Calculated properties

LaCeB8C4 (space group I4/mmm)
functional: PET-OMat-S (machine-learned potential)
minimum optical phonon frequency ω_min at the Γ point (imaginary modes negative): -110.9 cm^-1

PbHgSeTe (space group Pmm2)
functional: PBEsol
volume per atom: 36.6 A^3/atom

rhombohedral CdAgO2 (space group #166)
functional: PBEsol
enthalpy of formation: -0.46 eV atom⁻¹

Mo2S3Se (space group P3m1), +3% biaxial strain in the (0001) plane
functional: PBE+D3(BJ)
unit cell dimension a: 3.274 Å
c-axis lattice parameter: 12.11 Å
mass per unit volume: 5.423 g/cm3
average nearest-neighbor distance ⟨dNN⟩: 2.443 Å
shortest Se–neighbor distance in the first coordination shell: 2.536 Å
longest center-to-vertex distance in the Se coordination polyhedron: 2.536 Å